Computed values

We ran r2SCAN+rVV10 on RaPuCl6 (space group R-3) and found that its hole effective density of states (Nv) at 300 K is 6.9e+20 per cm³, its splitting between the top valence band and the next same-spin band is 0.14 eV and its absolute energy difference between the majority- and minority-spin VBMs is 0.66 eV.
When WO2F2 (space group Cc, No. 9) is calculated with r2SCAN with spin–orbit coupling, the spin splitting of the valence band is 0.00 meV and the energy separation of the spin-split conduction bands is 140 meV.